Ta6O13 (space group C2/m) by PBE => shortest distance from Ta to its first shell of neighbours 1.812 Å, longest distance from Ta to its first shell of neighbours 2.174 Å